Simulation summary

aqueous cleavage of the Si-Si bond of SiH(OH)-SiH2 in the ring SiH(OH)(SiH2)4 (a cluster model of amorphous silicon) by F⁻, 3 added explicit waters, c(etchant) = 1 mol/L, along the associative path / ωB97M-V/SMD//B3LYP-D4 (remark: this method missed its lab check) / electronic energy change on forming the reactant complex from the isolated reactants: -54.8 kJ mol⁻¹ / electronic energy of TS1 (Si–F bond formation) relative to the isolated reactants: -43.8 kJ mol⁻¹ / electronic energy of intermediate 1 (adduct) referenced to the infinitely separated reactants: -47.7 kJ mol⁻¹ / E_elec of the Si–Si cleavage transition state TS2 relative to the sum of the isolated reactant energies: -34.9 kJ mol⁻¹ / electronic energy of the second intermediate (bond cleaved, new group on the central atom) relative to the separated reactants: -43.1 kJ mol⁻¹ / relative electronic energy of TS3 (H transfer, separated reactants set to zero): -22.5 kJ mol⁻¹